{"compound": "amorphous SiO2 surface with 1.4 free OH/nm²", "system": "etch step (*O)2SiF2 + HF(g) + NH3(g) → (*O)SiF3 + *OH + NH3(g) (HF breaking the Si-O back bond, with NH3 as the proton's relay; once the site has reacted with 1 HF), at the Si that starts bonded to F at 1.58, F at 1.58, O at 1.59 and O at 1.61 Å, whose 1.59 Å bond breaks, 1.45 nm² cell", "method": "r2SCAN+rVV10", "remark": "one patch of a glass that a learned potential made; one site of one small amorphous model; other bonds change too; the saddle may be that of another motion; the surface is metastable, as it has a lower form", "zero-point correction to the activation barrier (from an intermediate) [eV]": -0.09, "ZPE correction to E_TS (referenced to the separated reactants) [eV]": 0.17}